Computed values

According to DFT (r2SCAN), Sn3GaIn (space group #11) has an indium 5s occupation number per atom of 1.4, an occupied In 5s band centre relative to EF of -4.57 eV, an indium 5p occupation number per atom of 1.6, an occupied In 5p band centre relative to EF of -3.76 eV, a gallium 4s occupation number per atom of 1.3 and an occupied Ga 4s band centre relative to EF of -5.66 eV. According to r²SCAN+rVV10 shifted to the HSE06 gap, C12H16ClN3O2S (space group #2) has an index of refraction at 589 nm along a principal axis tilted 21° from b of 1.55, an index of refraction at 26° to the a-axis for a wavelength of 589 nm of 1.91 and a refractive index n for 589 nm light polarised at 33° to the c axis of 2.04. According to r²SCAN+rVV10, C18H10O4 (space group P-1) has an effective mass of electrons of 1.50 m_0. According to DFT (r2SCAN), Pd7Fe5 (space group #12) has a log-log slope of magnetic moment versus volume of 0.34 and a modulus of hydrostatic compression of 174 GPa. At the DFT (r2SCAN) level, CuMgCa (space group #14) shows a Mg quadrupolar coupling magnitude of 4.90 MHz, a highest Mg NQR frequency of 1.34 MHz, an electric field gradient (EFG) Vzz at copper nuclei of -2.50 ×10²¹ V/m², a quadrupole asymmetry parameter for copper of 0.39, a Cu quadrupolar coupling magnitude of 13.3 MHz and a highest Cu NQR frequency of 6.82 MHz. According to DFT (r2SCAN), Ti2Mn3Si (space group P63/mmc) has a μ_0M_s of 0.17 T and a spin polarization at the Fermi level of 19 %. According to DFT (r2SCAN), Ag4Mg5Ba2 (space group #69) has an elastic tensor component C11 of 55.9 GPa, an elastic tensor component C12 of 26.4 GPa, an elastic tensor component C13 of 34.9 GPa, an elastic tensor component C22 of 37.4 GPa, an elastic tensor component C23 of 37.5 GPa and an elastic tensor component C33 of 49.1 GPa. At the DFT (r2SCAN) level, TcSr3O6 (space group #14) shows a calculated VBM–CBM gap of 0.00 eV.